SrYNiSe₃ [C2/m] was studied in hybrid DFT (HSE06), where its calculated bandgap equals 1.30 eV.
CsRbZrO₃ [C2/c] was studied in DFT (r2SCAN), where its Bader partial charge averaged over Cs sites equals 0.84 e, its Bader partial charge averaged over Rb sites equals 0.83 e, its Bader partial charge averaged over Zr sites equals 2.50 e and its Bader partial charge averaged over O sites equals -1.39 e.
Within DFT (r2SCAN), Mg₅ZnSn [P4/mmm] is found to have a single-crystal elastic constant C11 of 81.6 GPa, a single-crystal elastic constant C12 of 21.3 GPa, a single-crystal elastic constant C13 of 36.0 GPa, a single-crystal elastic constant C33 of 69.5 GPa, a single-crystal elastic constant C44 of 28.7 GPa and a single-crystal elastic constant C66 of 20.6 GPa.
Within DFT (r2SCAN), TaRu₅ [Cmmm] is found to have a width of the energy range where the principal components of Re ε differ in sign of 0.00 eV and an average interband contribution to Im(ε) in the 800–2500 nm range of 75.
Ce₂O(AsO₄)₂ [Cmce] was studied in DFT (r2SCAN), where its shortest As–O bond length equals 1.66 Å and its shortest Ce–O bond length equals 2.07 Å.
Within r²SCAN+rVV10, Zr₂TiS₆ [C2/m] is found to have an electron effective mass m* (in-plane) of 0.71 m_0, a conduction-band density-of-states effective mass of 1.9 m_0, a conduction band effective density of states Nc at 300 K of 6.8e+19 cm⁻³, an E_CB2 − E_CB1 of 0.22 eV, a hole effective mass mh* of 0.74 m_0 and an effective hole mass in the layer plane of 2.6 m_0.
Within DFT (r2SCAN), Zr₅Ga₆ [Cmmm] is found to have an average interband contribution to Im(ε) in the 800–2500 nm range of 27.
La6As2Te3S [C2/m] was studied in r²SCAN+rVV10, where its resistivity × MFP, worst axis equals 47.1 ×10⁻¹⁶ Ω m².
La2MgNi4Ge3 [P-4m2] was studied in DFT (r2SCAN), where its CIELAB lightness L* equals 76, its CIELAB red-green coordinate a* equals -1, its CIE b* equals 7 and its CIELAB chroma equals 7.
Within DFT (r2SCAN), BaAg₂Zn [R3̄m] is found to have a shortest Ag–Zn bond length of 2.72 Å and a shortest Ba–Ag bond length of 3.34 Å.
ordered RbBa₀.₅Ca₀.₅Cl₃ [P2₁/c] was studied in r²SCAN+rVV10, where its calculated bandgap equals 6.02 eV.
Within DFT (r2SCAN), MgCuAu₃ [C2/c] is found to have a real part of the dielectric function at 633 nm of -14 and an ε2 at 633 nm of 6.1.
Within r²SCAN+rVV10, Tl₃GdBr₆ [C2] is found to have an effective hole mass parallel to b of 0.87 m_0, a mh* (7° from a*) of 1.4 m_0 and a hole effective mass mh* at 7° from [001] of 2.5 m_0.
Within DFT (r2SCAN), La₃CuGe [C2/m] is found to have a per-atom electron population of the occupied Ge(4s) states of 1.4, a centroid of the occupied Ge 4s PDOS (EF = 0) of -7.81 eV, a per-atom electron population of the occupied Ge(4p) states of 2.9 and a centroid of the occupied Ge 4p PDOS (EF = 0) of -1.65 eV.
TiMn₂B₂ [I4/mmm] was studied in DFT (r2SCAN), where its unscreened Drude plasma energy equals 2.97 eV, its minimum unscreened plasma energy over polarizations equals 2.76 eV, its first (lowest) plasmon energy equals 8.64 eV, its solar absorptance αs (opaque) equals 42 %, its visible light transmittance of a 10 nm film equals 15 % and its width of the energy range where the principal components of Re ε differ in sign equals 0.00 eV.
Within DFT (r2SCAN), Y₅PtSe₄ [I4/mmm] is found to have a formation energy from the elements of -1.87 eV per atom.